Computed values

## trigonal AlGaSb₂ [P3m1, No. 156], +1% (11-20) biaxial strain
MACE-MPA-0 (machine-learned potential) results
energy relative to the unstrained cell: 1.773 meV/atom
mean in-plane stress, positive in tension: 0.944 GPa